{"formula": "SnBeAg2Se4", "sg": "I-4, tetragonal", "xc": "HSE06's gap, shifted by Allen-Heine-Cardona theory (r2SCAN) and a learned potential's expansion (of a structure that only it relaxed)", "renormalized bandgap at 300 K with phonons from r²SCAN [eV]": 1.33}
{"formula": "MgAl2O4 spinel", "sg": "Fd-3m", "xc": "the try's gap plus its shift to 300 K, by r2SCAN's harmonic phonons, and in part a learned potential's expansion of a structure that it relaxed and DFT didn't", "renormalized bandgap at 300 K with phonons from r²SCAN [eV]": 5.30}